First-principles data

| Formula | Symmetry | Functional | Refractive index at long wavelengths | Electronic permittivity | Refractive index at 589 nm | Birefringence at long wavelengths | Birefringence at 589 nm | Abbe number |
|---|---|---|---|---|---|---|---|---|
| NdRbO2 | R-3m | r²SCAN shifted to the HSE06 gap | 1.86 | 3.45 | 1.89 | 0.081 | 0.089 | 36 |